First-principles data

Mo2C (space group P-3m1), (11-20) surface, 6.1 Å film by DFT-PBE => mean distance to the closest neighbouring atom 2.059 angstrom, film thickness (nucleus to nucleus) 4.768 angstrom, minimum nearest-neighbour distance 2.016 angstrom